Computed values

According to r2SCAN meta-GGA, Ac1 Na1 Pb2 S4 (space group I4/mmm) has a ΔE$_f$ of -1.4 eV/atom.